DFT results

When Al9Mo2Ti (space group #69) is calculated with PBEsol, the bulk modulus is 135 GPa.
When Al9CuTi2 (space group #164) is calculated with PBEsol, the bulk modulus is 108 GPa.
We ran PBEsol on Al6As5P (space group #21) and found that its bulk modulus is 75 GPa.
When PdSe5 (space group #10) is calculated with PET-OMAD-S (machine-learned potential), the bulk modulus is 45 GPa.
When CsRbZnSe (space group F-43m) is calculated with PET-OMat-S (machine-learned potential), the bulk modulus is 13 GPa.
When GaIn3Sb3As (space group Pmm2) is calculated with PBEsol, the bulk modulus is 47 GPa.
We ran PBEsol on TiWRhAl3 (space group Amm2) and found that its bulk modulus is 168 GPa.
When Br2Ca4STe (space group #10) is calculated with HSE06, the bulk modulus is 31 GPa.
When SbTaTi2 (space group #123) is calculated with r²SCAN, the bulk modulus is 146 GPa.
When Cu2CdI4 (space group P-42m) is calculated with PBEsol, the bulk modulus is 24 GPa.
When Cu3ScAl2O6 (space group C2/m) is calculated with r²SCAN, the bulk modulus is 173 GPa.
We ran PBEsol on BaHIS (space group #186) and found that its bulk modulus is 19 GPa.